Calculated properties

Calculations on a (11-20) slab of trigonal Al3P2As (P3m1, No. 156) (thickness t = 3.9 Å) with PBE+D3(BJ) (remark: doubtful: it includes the strain energy of another functional's geometry) yield a surface energy of 0.88 J m-2. Calculations on a (0001) slab of hexagonal niobium disilicide (thickness t = 6.6 Å) with revPBE yield an electron work function of 3.94 eV. Measurements on NbSi2 (P6222) find a work function of 4.19 eV (298 K). With SevenNet-l3i5 (machine-learned potential), we obtain for GaAl5Sb5As (Pm) a longitudinal acoustic velocity (polycrystalline average) of 4.120 km s⁻¹, a vt (polycrystal) of 2.061 km s⁻¹ and a θD from elastic constants of 223.6 K. With PBE0@PBE, we obtain for monoclinic LaY5Nb2O14 (C2/m, No. 12) a computed energy band gap of 5.58 eV.